First-principles data

We ran DFT (r2SCAN) on the point defect V(Ba) (q = 0) (6-fold site) in Ba2AuCu (Amm2) (simulation box of 24 atoms) and found that its mean outward displacement of first-shell atoms from the defect site is 0.119 Å and its maximum displacement of a host atom from its unrelaxed position is 0.250 Å.